Calculations on orthorhombic BaZnAlGa2 in No. 44 with PET-OMAD-S (machine-learned potential) (remark: without LO-TO splitting) yield a highest phonon wavenumber at q = 0 (without LO–TO splitting) of 224 cm⁻¹. With DFT-LDA, we obtain for orthorhombic CaMn2C2 in No. 70 (ferromagnetic configuration) a net spin moment of 0.28 μB per atom.